At the CCSD(T)//ωB97X-D3(BJ) level, the gas-phase dissociative ionization e⁻ + SnCl(OEt) → SnCl + OEt⁺ (rearranged) + 2 e⁻ (remark: not checked against measurements) shows a 0 K thermochemical threshold energy of 9.86 eV.
At the r2SCAN-D4//ωB97X-D3(BJ) level, the gas-phase dissociative ionization e⁻ + GeCl2(NMe2) → GeCl2 + NMe2⁺ + 2 e⁻ (remark: not checked against measurements; a ground state's spin is unsure; the ion is taken intact, though it has a lower isomer) shows a 0 K thermochemical threshold energy of 9.87 eV.
At the CCSD(T)//ωB97X-D3(BJ) level, the gas-phase dissociative ionization e⁻ + ZnEt(OH) → Zn(OH) + C2H5⁺ + 2 e⁻ (remark: not checked against measurements) shows a 0 K thermochemical threshold energy of 11.21 eV.
According to CCSD(T)//ωB97X-D3(BJ), dissociative ionization of gaseous B(OH) to B + OH⁺ + 2 e⁻ by electron impact (remark: not checked against measurements) has a 0 K thermochemical threshold energy of 19.61 eV.
According to CCSD(T)//ωB97X-D3(BJ), F⁻ production by DEA to gas-phase CF3CH2CF3 with CF3CH2CF2 as the neutral fragment (parent molecule: 1,1,1,3,3,3-hexafluoropropane) (remark: not checked against measurements) has a 0 K thermochemical threshold energy of 2.03 eV.
At the r2SCAN-D4//ωB97X-D3(BJ) level, the gas-phase ion-pair process e⁻ + In(SH)2 → In(SH)⁺ + SH⁻ + e⁻ (remark: not checked against measurements) shows a 0 K thermochemical threshold energy of 7.80 eV.
According to PBE0-D3(BJ)//ωB97X-D3(BJ), the gas-phase dissociative ionization e⁻ + InMe3(CO) → InMe2(CO) + CH3⁺ + 2 e⁻ (remark: not checked against measurements) has a 0 K thermochemical threshold energy of 12.62 eV.
At the ωB97M-V//ωB97X-D3(BJ) level, the gas-phase dissociative ionization e⁻ + GaF3(PMe3) → GaF2(PMe3) + F⁺ + 2 e⁻ (remark: not checked against measurements) shows a 0 K thermochemical threshold energy of 23.03 eV.
According to ωB97M-V//ωB97X-D3(BJ), the gas-phase dissociative ionization e⁻ + PdOCl → PdCl + O⁺ + 2 e⁻ (remark: not checked against measurements) has a 0 K thermochemical threshold energy of 15.99 eV.
At the B2GP-PLYP-D3(BJ)//ωB97X-D3(BJ) level, the gas-phase EI fragmentation pathway SiF4(NH3) + e⁻ → [SiF4]⁺ + NH3 + 2e⁻ (remark: not checked against measurements) shows a 0 K thermochemical threshold energy of 15.64 eV.
At the B2GP-PLYP-D3(BJ)//ωB97X-D3(BJ) level, the gas-phase dissociative ionization e⁻ + SiMe3(iBu) → SiMe3 + iBu⁺ (rearranged) + 2 e⁻ (remark: not checked against measurements) shows a 0 K thermochemical threshold energy of 10.18 eV.
At the r2SCAN-D4//ωB97X-D3(BJ) level, the gas-phase dissociative ionization e⁻ + GeH2(NH3) → GeH(NH3) + H⁺ + 2 e⁻ (remark: not checked against measurements) shows a 0 K thermochemical threshold energy of 16.54 eV.
At the r2SCAN-D4//ωB97X-D3(BJ) level, the electron-induced heterolytic cleavage ICl2 → ICl⁺ + Cl⁻ in the gas phase (remark: not checked against measurements) shows a 0 K thermochemical threshold energy of 7.55 eV.
At the CCSD(T)//ωB97X-D3(BJ) level, the gas-phase ion-pair formation e⁻ + InMe(OAc) → In(OAc)⁺ + CH3⁻ + e⁻ (remark: not checked against measurements) shows a 0 K thermochemical threshold energy of 9.48 eV.
At the CCSD(T)//ωB97X-D3(BJ) level, the gas-phase dissociative electron attachment e⁻ + CrCp → Cr + Cp⁻ (remark: not checked against measurements) shows a 0 K thermochemical threshold energy of 0.82 eV.
According to ωB97M-V//ωB97X-D3(BJ), the gas-phase dissociative ionization e⁻ + HfCl2(NEt2) → HfCl(NEt2)⁺ (rearranged) + Cl + 2 e⁻ (remark: not checked against measurements) has a 0 K thermochemical threshold energy of 11.30 eV.
At the ωB97M-V//ωB97X-D3(BJ) level, the gas-phase dissociative electron attachment e⁻ + Ru(Me-amd)(CO)2 → Ru(CO)2 + Me-amd⁻ (Me-amd: N,N'-dimethylacetamidinato) (remark: not checked against measurements) shows a 0 K thermochemical threshold energy of 2.32 eV.
According to B2GP-PLYP-D3(BJ)//ωB97X-D3(BJ), dissociative electron attachment to gas-phase MnI(CO) yielding Mn(CO)⁻ + I (remark: not checked against measurements; spin-contaminated) has a 0 K thermochemical threshold energy of 2.48 eV.
According to r2SCAN-D4//ωB97X-D3(BJ), the gas-phase dissociative electron attachment e⁻ + IrCp(CO)(NCMe) → Ir(CO)(NCMe)⁻ + Cp (NCMe: acetonitrile) (remark: not checked against measurements; a ground state's spin is unsure) has a 0 K thermochemical threshold energy of 2.30 eV.
At the B2GP-PLYP-D3(BJ)//ωB97X-D3(BJ) level, dissociative electron capture by YBr2(NH2) in the gas phase giving YBr2 + NH2⁻ (remark: not checked against measurements) shows a 0 K thermochemical threshold energy of 3.60 eV.
According to CCSD(T)//ωB97X-D3(BJ), the gas-phase ion-pair formation e⁻ + Ru(allyl) → Ru⁺ + allyl⁻ + e⁻ (remark: not checked against measurements; some of this molecule's thresholds have a large triples correction; an atom's spin-orbit lowering may be too small) has a 0 K thermochemical threshold energy of 9.56 eV.
At the B2GP-PLYP-D3(BJ)//ωB97X-D3(BJ) level, the gas-phase dissociative ionization e⁻ + Zr(OH)3 → Zr(OH)2⁺ + OH + 2 e⁻ (remark: not checked against measurements) shows a 0 K thermochemical threshold energy of 11.87 eV.
At the B2GP-PLYP-D3(BJ)//ωB97X-D3(BJ) level, the gas-phase dissociative electron attachment e⁻ + CCl3Br → CCl2Br + Cl⁻ (remark: not checked against measurements) shows a 0 K thermochemical threshold energy of -0.70 eV.
According to ωB97M-V//ωB97X-D3(BJ), electron-impact ion-pair formation of Al⁺ and Cl⁻ from gas-phase AlCl (remark: not checked against measurements) has a 0 K thermochemical threshold energy of 7.37 eV.